Calculated properties

According to DFT-PBE, Co3 Ta1 in R-3m has a density of states within about 0.4 eV of the Fermi level of 1.121 states/eV per atom.
At the DFT-PBEsol level, W2ReO9 in Cmmm shows a density of states within about 0.4 eV of the Fermi level of 0.138 states/eV per atom.
According to PBE+SOC, Cu10 Sc1 Sr1 in P6/mmm has a density of states within about 0.4 eV of the Fermi level of 0.503 states/eV per atom.
At the DFT-PBEsol level, Pt1 Re2 Ru1 Si2 in Pmn21 ((010) in-plane biaxial strain of -0.8%) shows a density of states within about 0.4 eV of the Fermi level of 0.535 states/eV per atom.
At the revPBE level, HfZrNbN3 in P21/m shows a density of states within about 0.4 eV of the Fermi level of 0.337 states/eV per atom.
At the DFT-PBEsol level, L10 CoPd (ferromagnetic (100) sheets with alternating magnetization) shows a density of states within about 0.4 eV of the Fermi level of 1.794 states/eV per atom and a largest spin moment on one atom of 1.863 μB. As measured, CoPd (phase not stated) has an ordered moment of 1.97 μB (for Co, neutron diffraction).
At the DFT-PBEsol level, C6 Os2 Rb1 in Fd-3m (at the lattice parameters of RbOs2O6) shows a density of states within about 0.4 eV of the Fermi level of 0.669 states/eV per atom, a largest spin moment on one atom of 0.000 μB and a spin polarisation near the Fermi level of 0.45 %.
At the revTPSS level, Co3 Ni1 Si8 in Cmmm (pressurized to 5 GPa) shows a density of states within about 0.4 eV of the Fermi level of 0.246 states/eV per atom.
According to DFT-PBE, Al2 Ba1 O6 Ru1 in P21/m has a density of states within about 0.4 eV of the Fermi level of 0.362 states/eV per atom, a spin polarisation near the Fermi level of 34.96 % and a largest spin moment on one atom of 1.518 μB.
At the DFT-PBE level, cubic dititanium carbide ((110) in-plane biaxial strain of +1.6%) shows a density of states within about 0.4 eV of the Fermi level of 0.532 states/eV per atom.
At the DFT-PBEsol level, ordered Sn0.25Si1.75GeC in P3m1 (pressurized to 20 GPa) (remark: doubtful: the cells may differ in a second way, such as a distortion that only some of them made, so their differences needn't come from the stated change) shows a density of states within about 0.4 eV of the Fermi level of 0.272 states/eV per atom.
At the optB88-vdW level, ordered W0.5Mo0.5Te2 in P21/m (strained +0.75% in shear between [100] and [010]) shows a density of states within about 0.4 eV of the Fermi level of 0.328 states/eV per atom.
According to DFT (LDA), Pb1 Se3 Tl2 in C2/m has a density of states within about 0.4 eV of the Fermi level of 0.443 states/eV per atom.
According to DFT (LDA), BaScIr6Si4 in P6/mmm (at 12 GPa) (remark: doubtful) has a density of states within about 0.4 eV of the Fermi level of 0.324 states/eV per atom.
At the RPBE level, Cu3 Se2 Te1 in P3m1 ((0001) in-plane biaxial strain of -1%) shows a density of states within about 0.4 eV of the Fermi level of 0.356 states/eV per atom.
At the vdW-DF level, Ag3 Cu11 Ir2 in P3m1 shows a density of states within about 0.4 eV of the Fermi level of 0.423 states/eV per atom.